Calculated properties

Q: What does DFT-PBEsol give for an isolated Ni adatom on Ti(0001) under 1.5% biaxial compressive strain (remark: the program warned about an electronic state)?
A: The d_min(adatom–Ti) at the lowest-energy adsorption site is 2.35 Å, the perpendicular height over the clean surface's highest atom, in the most favorable site is 1.60 Å and the absolute Hirshfeld spin moment of the adatom at its most stable site is 0.01 μ_B.